DFT results

Within LAK, CdRh<sub>2</sub>Ge<sub>3</sub> in Fmm2 (remark: doubtful: it includes the strain energy of another functional's geometry) is found to have an enthalpy of formation of -0.1 eV per atom.
Cd<sub>2</sub>Y in P6/mmm (+4.5% biaxial strain in the (11-20) plane) was studied in PET-MAD-S 1.6 (machine-learned potential), where its total energy per atom referenced to zero strain equals 27.88 meV/atom and its average of the two in-plane principal stresses (tension taken as positive) equals 3.732 GPa.